{"formula": "Hf₂CSn MAX phase", "sg": "P6₃/mmc", "case": "neutral Sn vacancy, 32 atoms per supercell", "xc": "GGA-PBEsol", "density of states within about 0.4 eV of the Fermi level [states/eV per atom]": 0.388}
{"formula": "Ti₃C₂Ge", "sg": "P6₃/mmc", "case": "In at the Ge position, substitution level 1/8", "xc": "rSCAN", "density of states within about 0.4 eV of the Fermi level [states/eV per atom]": 0.294}
{"formula": "Sc₂Ni₂Sn", "sg": "P4/mbm", "case": "neutral Sn vacancy, 30 atoms per supercell", "xc": "GGA-PBEsol", "density of states within about 0.4 eV of the Fermi level [states/eV per atom]": 0.687}
{"formula": "PtPdSi₂", "sg": "Pmn2₁", "xc": "optB88-vdW", "density of states within about 0.4 eV of the Fermi level [states/eV per atom]": 0.262}
{"formula": "NbRu₃O₈", "sg": "Cmmm", "case": "neutral Ru vacancy (site 2 of 2), 24 atoms per supercell", "xc": "r2SCAN meta-GGA", "density of states within about 0.4 eV of the Fermi level [states/eV per atom]": 0.642}
{"formula": "W", "sg": "Im-3m", "xc": "WC", "density of states within about 0.4 eV of the Fermi level [states/eV per atom]": 0.489}
{"formula": "Sb", "sg": "Fm-3m", "xc": "DFT-LDA", "density of states within about 0.4 eV of the Fermi level [states/eV per atom]": 0.709}
{"formula": "ScN", "sg": "I4/mmm", "case": "Si at the N position, 1-in-16 doping, with -1% equibiaxial strain parallel to (001)", "xc": "GGA-PBEsol", "remark": "doubtful", "density of states within about 0.4 eV of the Fermi level [states/eV per atom]": 0.171}